Simulation summary

delta-Ni$_{2}$Si, neutral Si-on-Ni antisite (site 1 of 2), 24-site supercell, μ_Ni at the Ni-rich limit | vdW-DF-cx (remark: doubtful: it includes the strain energy of another functional's geometry) | defect formation energy 3.28 eV
GaAlAsSb(11$\bar{2}$0) surface (P3m1, no. 156), thickness t = 6.3 Å | DFT (LDA) (remark: doubtful: it includes the strain energy of another functional's geometry) | surface energy 0.64 J/m²